First-principles data

cubic RuTe2, Bi incorporated on the Ru sublattice, 1 in 8 by DFT-PBEsol → ΔE_sub 2.7 eV